Calculations on an N atom (bonded to 2 C and Hf, and to Ti of the surface; N-C 1.46 to 1.47 Å, N-Hf 2.29 Å, N-surface Ti 2.28 Å; one of 2 alike) of intact adsorbed HfCp(NMe2)3 on pristine TiN (100) facet (adsorbed at a surface density of 0.86 × 10¹⁴ per cm²) with RPBE ΔSCF on r2SCAN+rVV10 geometries (remark: not checked against measurements; the hole is probably overscreened in this small cell) yield a core-level N 1s binding-energy shift (relative to N bonded to 2 C and Hf in gaseous HfCp(NMe2)3, a mean over 3 such atoms, after adding the adsorbate-free surface's work function) of -1.10 eV.
With HISS, we obtain for a Zn$_{Al}$-V$_{Al}$ pair in wurtzite aluminium nitride (P6$_3$mc, hexagonal) (N↑ − N↓ equivalent to 3 μB at q = +1 and 2 μB at q = 0) (remark: the same atoms are lower as another defect; the spin is unsure; may be a broken-symmetry spin state) a total mass-weighted distortion ΔQ (+1/0) of 2.35 amu^½ Å and a max. atomic displacement, +1/0 of 0.26 Å.